Computed values

formula & symmetry & method & formation energy [eV/atom] \\
\hline
CdBeZn2O4 & #121 & DFT-HSE06 & -1.69 \\